With r2SCAN with HSE06 band edges, we obtain for interstitial F in SrZnF4 in I41/a (remark: further charges may be stable) an unpaired electron number in the q = 0 state of 1 and an unpaired electron number in the q = -1 state of 0.00. With r2SCAN+rVV10 with HSE06 band edges, we obtain for Yᵢ in tetragonal YAgTe₂ in P4̄2₁m, #113 (remark: further charges may be stable) an unpaired electron number in the q = +3 state of 0.00 and an unpaired electron number in the q = +2 state of 1. With r2SCAN with HSE06 band edges, we obtain for Se vacancy in Cu2Ga2SeS3 in C2 an unpaired electron number in the q = +2 state of 0.00, an unpaired electron number in the q = 0 state of 0.00, an unpaired electron number in the q = -1 state of 1 and an unpaired electron number in the q = -2 state of 0.00. Calculations on Li(Cd) in monoclinic Mg₂CdSe₃ in Cc, #9 with r2SCAN+rVV10 with HSE06 band edges (remark: further charges may be stable) yield an unpaired electron number in the q = 0 state of 1 and an unpaired electron number in the q = -1 state of 0.00.